First-principles data

Crystal; Space group; Functional; Result; experiment
Sc2Zr6C7; Fm-3m; DFT (r2SCAN); "density 5.78 g/cm³; energy above competing phases 116 meV/atom; cohesive energy 7.17 eV/atom; states at Fermi level 0.41 per eV per atom"; -
RbAg2Te2; I4/mmm; DFT (r2SCAN); "density 5.93 g/cm³; energy above competing phases 30 meV/atom; states at Fermi level 0.43 per eV per atom"; -
CsMoReO7; Cmc21; r²SCAN+U+rVV10; "density 5.62 g/cm³; energy above competing phases 28 meV/atom"; -
ScHf6TiN10; Cm; DFT (r2SCAN); "density 10.43 g/cm³; energy above competing phases 15 meV/atom; cohesive energy 7.17 eV/atom; states at Fermi level 0.07 per eV per atom"; -
ScGeSe; P4/nmm; DFT (r2SCAN); "density 5.54 g/cm³; energy above competing phases 140 meV/atom; cohesive energy 4.65 eV/atom; states at Fermi level 0.36 per eV per atom"; -
Mg2Al2S5; P-3m1; r²SCAN+rVV10; "density 2.44 g/cm³; energy above competing phases 29 meV/atom; cohesive energy 4.39 eV/atom"; -
Be2GaPN4; I-42m; DFT (r2SCAN); "density 4.24 g/cm³; energy above competing phases -6 meV/atom; cohesive energy 5.17 eV/atom"; -
ordered Hf0.5Zr0.5O2; Cmmm; DFT (r2SCAN); "density 7.26 g/cm³; energy above competing phases 52 meV/atom; cohesive energy 7.62 eV/atom"; -
Li6Tl2TiO6; R-3; DFT (PBEsol); "density 5.35 g/cm³; energy above competing phases 177 meV/atom"; -
PbPtSnO6; P42nm; r²SCAN+rVV10; "density 9.32 g/cm³; energy above competing phases 55 meV/atom; cohesive energy 4.51 eV/atom"; -
Tb6ScMg22; Fm-3m; DFT (r2SCAN); "density 3.51 g/cm³; states at Fermi level 0.683 per eV per atom"; -
β-MoB; -; DFT (r2SCAN); "density 8.61 g/cm³; energy above competing phases 12 meV/atom; cohesive energy 6.42 eV/atom; states at Fermi level 0.43 per eV per atom"; density 8.4 g/cm³ (β)
TiNbC2; I41/amd; DFT (r2SCAN); "density 6.38 g/cm³; energy above competing phases -7 meV/atom; cohesive energy 7.42 eV/atom; states at Fermi level 0.26 per eV per atom"; -
Li3Zn4NbSe4S4; P-4; DFT (r2SCAN); "density 3.87 g/cm³; energy above competing phases 90 meV/atom; cohesive energy 3.45 eV/atom"; -
Zr3Ge5; Cmcm; DFT (r2SCAN); "density 7.18 g/cm³; energy above competing phases 5 meV/atom; cohesive energy 5.24 eV/atom; states at Fermi level 0.28 per eV per atom"; -
spinel CdIn2Se4; -; r²SCAN+rVV10; "density 5.92 g/cm³; energy above competing phases -21 meV/atom; cohesive energy 3.20 eV/atom"; CdIn2Se4 (P-42m): density 5.54 g/cm³ (direct experimental density, not x-ray)